{"formula": "Al₄PbBaO₈", "sg": "Pm", "xc": "DFT-r2SCAN", "crystal density [g/cm3]": 4.76, "formation energy ΔEcp relative to the most competing phases [meV atom⁻¹]": 19, "cohesive energy per atom [eV/atom]": 6.01}